Simulation summary

## FeBaF5 (C2/c)
r2SCAN+U results
energy above hull: 36 meV/atom
density: 4.52 g/cm³
measured: FeBaF5 (phase not stated): density = 4.31 g/cm³ (298 K, given as specific gravity)

## PtNiNbTa (P4mm)
r²SCAN results
remark: metallic, and in good metals electrons carry most of the heat
bulk over shear modulus: 2.85
longitudinal sound speed: 4.86 km/s
transverse sound speed: 2.38 km/s
mean sound speed: 2.67 km/s
Debye temperature: 318 K
minimum lattice thermal conductivity: 0.86 W/(m K)

## Ru5TaSi4 (P4/mmm)
r²SCAN results
energy of formation: -0.6 eV per atom

## AlRb2CsSb2 (Ibam)
r2SCAN+rVV10 shifted to the HSE06 gap results
refractive index at long wavelengths: 2.64
electronic permittivity: 6.95
refractive index at 589 nm: 2.90
birefringence at long wavelengths: 0.162
birefringence at 589 nm: 0.561
onset of direct absorption at 1 per μm: 1.47 eV

## Ga2SnF8 (P-3m1)
r²SCAN results
theoretical least direct gap with spin-orbit coupling: 3.24 eV

## Zn4PtMg (P6/mmm)
r²SCAN results
electrons per atom (filled shells, Pt 5d): 9.4
band centre from the Fermi level (filled shells, Pt 5d): -3.85 eV
electrons per atom (filled shells, Zn 3d): 10
band centre from the Fermi level (filled shells, Zn 3d): -8.05 eV

## CrCaSi4O10 (P4/ncc)
r2SCAN+U results
bulk over shear modulus: 2.82
longitudinal sound speed: 7.33 km/s
transverse sound speed: 3.60 km/s
mean sound speed: 4.04 km/s
Debye temperature: 512 K
minimum lattice thermal conductivity: 1.5 W/(m K)

## PdAc3O6 (P-1)
r²SCAN results
mean electron mass: 9.20 electron masses

## selenium dibromide (Fd-3m)
r2SCAN+rVV10 results
reflectance (450 nm): 21 %
reflectance (550 nm): 34 %
reflectance (633 nm): 41 %
reflectance (650 nm): 39 %

## Ca3AgSi3 (C2/m)
r²SCAN results
elastic constant (C11): 104 GPa
elastic constant (C12): 34.7 GPa
elastic constant (C13): 31.2 GPa
elastic constant (C22): 125 GPa
elastic constant (C23): 24.4 GPa
elastic constant (C33): 118 GPa

## PbLa2S4 (I-42d)
r2SCAN shifted to the HSE06 gap results
refractive index at 589 nm (across c): 3.08
refractive index at 589 nm (along c): 3.01

## C26H36Br2N4O6 (P-1)
r2SCAN+rVV10 results
theoretical band gap: 3.3 eV

## Zn3Ag4Y2 (Fmmm)
r²SCAN results
interband ε2 (3 eV): 9.4
interband ε2 (5 eV): 7.6

## Ba2Pd6BiP (Pmmn)
r²SCAN results
mean Bader basin volume (Ba): 25.9 Å³
mean Bader basin volume (Pd): 22.2 Å³
mean Bader basin volume (Bi): 27.5 Å³
mean Bader basin volume (P): 13.3 Å³

## Ga7Pt3 (Im-3m)
r²SCAN results
states at the Fermi level per eV per atom of its element (Pt 5d): 0.11
states at the Fermi level per eV per atom of its element (Ga 4s): 0.058
states at the Fermi level per eV per atom of its element (Ga 4p): 0.21

## ZrSc2Ag2S6 (P-31m)
r²SCAN results
mean electron mass: 0.64 electron masses